DFT results

Formula & System & Method & Remark & Result \\
\hline
one N atom replacing one O atom in a-In$_{2}$O$_{3}$ & on the site of a host O formerly bound to In (2.17 Å), In (2.18 Å), In (2.29 Å) and In (2.37 Å) & r2SCAN meta-GGA & a learned potential made the glass; not checked against measurements, and a related check on crystals missed; a single hole may be bound too weakly; one site in one model; in a larger cell the conduction band may take its electrons & defect correlation energy U_eff -0.03 eV \\
V_O near the interface of Al$_{2}$O$_{3}$ with cation-terminated In$_{0.5}$Ga$_{0.5}$As(001) & 0.8 Å into the amorphous Al2O3 from interface 2, the lower cation-terminated (001) face of In0.5Ga0.5As against Al2O3, at a site bonded to 1 Al + 1 Ga + 1 In & HISS & one site in one model; includes a wider rearrangement of the stack; a lower structure may be missing; the same calculation in HSE06 missed its lab check & effective correlation energy U (negative for negative-U behavior), charge state +1 -0.59 eV \\